When the palladium chromium selenide Pd2CrSe6 (C2/m, #12) is calculated with r2SCAN+rVV10, the palladium 4d density of states at the Fermi energy per eV per palladium atom is 0.099, the chromium 3d density of states at the Fermi energy per eV per chromium atom is 0.20 and the selenium 4p density of states at the Fermi energy per eV per selenium atom is 0.32. When the barium copper oxide BaCuO2 (Cmcm, #63) is calculated with DFT (r2SCAN), the elastic constant C44 is 50.8 GPa, the elastic constant C55 is 34.5 GPa and the elastic constant C66 is 19.0 GPa. We ran DFT (r2SCAN) on the Y-Ag-Zn-Al compound Y2AgZn3Al4 (P-4m2, #115) and found that its average Bader volume of Y is 16.9 Å^3, its average Bader volume of Ag is 25.8 Å^3, its average Bader volume of Zn is 24.2 Å^3 and its average Bader volume of Al is 13.5 Å^3. We ran r2SCAN+rVV10 on the barium manganese indium sulfide Ba2MnInS5 (Cmc21, #36) and found that its electron DOS effective mass is 3.1 mₑ, its effective DOS N_c (T = 300 K) is 1.4e+20 cm^-3, its ΔE to next CB (same spin) is 0.13 eV, its effective hole mass is 5.2 mₑ, its m*_DOS,h is 8.3 mₑ and its N_V (300 K) is 6e+20 cm^-3. When C36H28CuN2O2 (P-1, #2) is calculated with r2SCAN+rVV10, the modulus of the copper nuclear quadrupole coupling e²Qq/h is 14.1 MHz, the highest zero-field quadrupole resonance frequency of the Cu nuclei is 7.54 MHz, the V_zz(O) is 11.7 ×10²¹ V/m², the EFG asymmetry (O) is 0.73, the modulus of the oxygen nuclear quadrupole coupling e²Qq/h is 7.22 MHz and the highest zero-field quadrupole resonance frequency of the O nuclei is 2.00 MHz. When BaCa6O(AsO4)4 (R-3m) is calculated with DFT (r2SCAN), the electron DOS effective mass is 0.49 mₑ, the effective DOS N_c (T = 300 K) is 8.6e+18 cm^-3, the energy separation between the two lowest conduction bands is 1.47 eV, the effective hole mass is 13 mₑ, the m*_DOS,h is 25 mₑ and the N_V (300 K) is 3.1e+21 cm^-3. We ran DFT (r2SCAN) on the barium platinum rhodium oxide Ba2Pt3RhO12 (R-3m, #166) (remark: metallic, and in good metals electrons carry most of the heat) and found that its K/μ is 2.21, its longitudinal speed of sound is 5.20 km/s, its sound velocity v_T (shear mode) is 2.76 km/s, its mean sound velocity v_m is 3.09 km/s, its Debye temperature θ_D is 384 K and its theoretical minimum κ_L is 1.0 W m⁻¹ K⁻¹. We ran DFT (r2SCAN) on the hafnium tin silicide Hf6Sn2Si (P-62m, #189) and found that its calculated E_g (with SOC) is 0.00 eV. When YTa3N6 (P21/m) is calculated with r2SCAN + spin-orbit coupling, the valence-band spin splitting is 0.00 meV, the spin-splitting parameter α of the valence band is 0.00 eV Å, the magnitude of the conduction-band spin splitting is 0.00 meV and the spin-splitting strength α in the conduction band is 0.00 eV Å. We ran DFT (r2SCAN) on the lanthanum platinum gold silicide La2Pt3AuSi4 (P-4m2, #115) and found that its formation energy is -1.08 eV per atom. We ran DFT (r2SCAN) on the Mn-Pd-Pt compound Mn3Pd2Pt3 (Cmmm, #65) and found that its formation energy is -0.57 eV per atom. We ran r2SCAN+rVV10 on C9H4N3OSTl (P21/c, #14) and found that its 3p-projected electron count per S site in the occupied bands is 3.8 and its sulfur 3p band centre (filled states only, valence band top at zero) is -3.85 eV. We ran DFT (r2SCAN) on the cesium thorium fluoride Cs3ThF7 (Cm, #8) and found that its volume is 25.1 Å³/atom. In experiments on V2O3 (phase not stated), the Debye temperature is 643 K (150 to 273 K, from elastic constants). In experiments on V2O3 (α-Al2O3 type (trigonal), R-3c), the longitudinal speed of sound is 7.517 km/s (single crystal, 273 K, Hill average, ultrasonic pulse) and the transverse speed of sound is 4.058 km/s (single crystal, 273 K, Hill average, ultrasonic pulse). We ran r2SCAN+U on the vanadium oxide V2O3 (C2/c, #15) and found that its K/μ is 2.22, its longitudinal speed of sound is 8.40 km/s, its sound velocity v_T (shear mode) is 4.46 km/s, its mean sound velocity v_m is 4.98 km/s, its Debye temperature θ_D is 685 K and its theoretical minimum κ_L is 2.1 W m⁻¹ K⁻¹. When the strontium palladium tin arsenide SrPd4SnAs2 (P4/mmm, #123) is calculated with DFT (r2SCAN), the density of states at the Fermi energy is 0.39 per eV per atom. When C3H2F3N (P212121, #19) is calculated with r2SCAN+rVV10, the 2p-projected electron count per C site in the occupied bands is 2.2, the carbon 2p band centre (filled states only, valence band top at zero) is -3.88 eV, the 1s-projected electron count per H site in the occupied bands is 0.6, the hydrogen 1s band centre (filled states only, valence band top at zero) is -4.21 eV, the 2p-projected electron count per N site in the occupied bands is 3.4 and the nitrogen 2p band centre (filled states only, valence band top at zero) is -2.90 eV. When the Ag-Ga-Al compound AgGa8Al6 (P-3, #147) is calculated with DFT (r2SCAN), the Re ε_r at 633 nm wavelength is -33 and the imaginary permittivity ε″ at 633 nm is 29. When the Pd-Cu-Zn compound PdCu2Zn (I-4m2, #119) is calculated with DFT (r2SCAN), the CIE L* is 84, the CIE 1976 a* coordinate is 2, the CIELAB b* is 6 and the C*_ab is 7. When Sr2MgZn (P4/mmm) is calculated with DFT (r2SCAN), the reflectivity at 450 nm is 62 %, the reflectivity at 550 nm is 63 %, the reflectivity at 633 nm is 56 % and the reflectivity at 650 nm is 55 %. We ran DFT (r2SCAN) on the Au-Al-Sn compound Au2AlSn (P21/m, #11) and found that its elastic constant C44 is 35.9 GPa, its elastic constant C55 is 12.5 GPa, its elastic constant C66 is 44.2 GPa, its elastic constant C15 is 14.6 GPa, its elastic constant C25 is 7.5 GPa and its elastic constant C35 is -4.3 GPa. When Pt8Ge2B (C2/m, #12) is calculated with DFT (r2SCAN), the plasma energy is 3.47 eV, the Fermi velocity v_F (rms) is 4.47 ×10⁵ m/s, the ρλ is 20.3 ×10⁻¹⁶ Ω m², the lowest plasma frequency ω_p is 3.08 eV, the ω_p,max is 3.84 eV and the resistivity × MFP along the best axis is 17.6 ×10⁻¹⁶ Ω m². When Ni12SiB5 (Immm, #71) is calculated with DFT (r2SCAN), the V_zz(Si) is -1.78 ×10²¹ V/m² and the EFG asymmetry (Si) is 0.72. We ran hybrid DFT (HSE06) on Al2BiP (I-42d) and found that its calculated minimum direct band gap is 1.45 eV, its calculated E_g (with SOC) is 1.17 eV and its calculated minimum vertical band gap in the presence of SOC is 1.17 eV. When La4CoCu (P21/m) is calculated with DFT (r2SCAN), the interband imaginary permittivity ε″ at 0.5 eV is 95, the interband imaginary permittivity ε″ at 0.75 eV is 59, the interband imaginary permittivity ε″ at 1 eV is 47, the interband imaginary permittivity ε″ at 1.25 eV is 36, the interband imaginary permittivity ε″ at 1.5 eV is 28 and the interband imaginary permittivity ε″ at 2 eV is 20. We ran r2SCAN+U on the cesium iron fluoride CsFeF4 (Pmma, #51) and found that its average iron spin moment with its induced spin polarisation included is 5 Bohr magnetons. When the barium iridium oxide Ba4IrO6 (R-3c, #167) is calculated with DFT (r2SCAN), the hydrostatic pressure coefficient of the energy gap is -11.8 meV/GPa, the calculated band-gap deformation potential dE_g/d ln V is 1.03 eV, the calculated direct band gap deformation potential ∂E_g,dir/∂ln V is 1.04 eV, the d(log moment)/d(log volume) is 0.16 and the bulk modulus B is 87.3 GPa. When Fe2Zn (P-3m1) is calculated with DFT (r2SCAN), the average Bader volume of Fe is 12.1 Å^3 and the average Bader volume of Zn is 12.0 Å^3. When MgCuAu3 (C2/c) is calculated with DFT (r2SCAN), the 400–700 nm absorption cross section per volume of a sphere in water in the small-particle limit is 26 μm²/μm³ and the 700–1350 nm absorption cross section per volume of a sphere in water in the small-particle limit is 1.7 μm²/μm³. When Zr4AgN2 (Cmcm) is calculated with DFT (r2SCAN), the zirconium 4d density of states at the Fermi energy per eV per zirconium atom is 0.49, the silver 4d density of states at the Fermi energy per eV per silver atom is 0.075 and the nitrogen 2p density of states at the Fermi energy per eV per nitrogen atom is 0.068. We ran DFT (r2SCAN) on Zn(HSeO3)2 (P21/c, #14) and found that its energy above the convex hull is 0.0 meV atom⁻¹, its cohesive energy of the solid is 3.59 eV per atom and its ρ is 4.03 g/cm3. We ran DFT (r2SCAN) on the Nb-V-Ni compound NbVNi14 (P4/mmm, #123) and found that its maximum ρλ over the transport axes is 24.8 ×10⁻¹⁶ Ω m² and its spin polarization P of the electric current is 17 %. We ran DFT (r2SCAN) on Zr5Zn2 (C2/c) and found that its interband imaginary permittivity ε″ at 3 eV is 17 and its interband imaginary permittivity ε″ at 5 eV is 6.6.